| crystal | space group | case | functional | remark | ionization potential (IP) [eV] | lab value |
|---|---|---|---|---|---|---|
| thallium mercury chloride (TlHgCl3) | #62 | (010) face, 8.6 Å film | MS1 | - | 6.85 | - |
| (100) As2KORbSc2 surface | #107 | 4.3 Å film | r²SCAN | - | 2.33 | - |
| (010) potassium ditungstate surface | #14 | 20.6 Å film | GGA-PBEsol | - | 5.63 | - |
| AlB2P2As | C2 | (100) surface, 10.3 Å film | HSE12s+SOC | - | 5.31 | - |
| francium sodium hydride (FrNaH2) | #129 | (100) face, 4.5 Å film | MS-PBEl | - | 3.89 | - |
| (10-10) Pb5S4Se2Sn surface | #164 | 3.6 Å film | r²SCAN | - | 4.30 | - |
| PS3Sn | - | isolated sheet | WC | - | 5.69 | - |
| hafnium zirconium platinum selenide (HfZrPtSe6) | #8 | isolated sheet, 1 layer | optB86b-vdW | - | 5.51 | - |
| (11-20) lead sulphide surface | #194 | 4.1 Å film | r²SCAN | - | 5.02 | PbS (Fm-3m): ionisation energy 5 eV (photoemission threshold) |
| (100) Ba2OP2Sr2 surface | #139 | 9.6 Å film | r2SCAN+D4 | - | 2.23 | - |
| (100) ordered Mg0.5Cd0.25Zn0.25O surface | #121 | 11.8 Å film | r²SCAN | - | 6.25 | - |
| (010) ordered Cd0.5Zn0.5S surface | #26 | 13.8 Å film | GGA-PBEsol | - | 5.85 | - |
| In2GaPSb2 | P3m1 | (11-20) surface, 4.4 Å film | TASK | - | 5.17 | - |
| (110) ordered Ga0.5Al0.5Sb surface | #122 | 17.4 Å film | r²SCAN | - | 4.87 | - |
| (001) 3C-IrO3Sr surface | - | 11.0 Å film | MS1 | - | 5.00 | - |
| HgAsP | R3m | (11-20) surface, 10.2 Å film | HSE | - | 4.71 | - |
| TiSn2S6 | P-31m | sheet, 1 layer | HSE06+D3 | - | 7.39 | - |
| ordered HfSTe0.75Se0.25 | - | isolated sheet | GGA-PBEsol | - | 5.09 | - |
| beryllium silver tin telluride (BeAg2SnTe4) | #121 | (100) face, 6.1 Å film | HSE | - | 5.55 | - |
| Cl2Se2Zr | - | F_Cl center in a sheet, 25% F | LDA | doubtful | 5.98 | - |
| (001) barium titanium oxide surface | #11 | 12.6 Å film | r2SCAN+rVV10+SOC | - | 5.43 | - |
| Sn2Ge2S3Se5 | - | sheet | r²SCAN | doubtful | 6.40 | - |
| lead manganese bromide (PbMnBr4) | #10 | isolated sheet, 1 layer | HISS | - | 7.59 | - |
| magnesium cadmium sulfide (Mg5CdS6) | #12 | (010) face, 16.6 Å film | WC | - | 4.65 | - |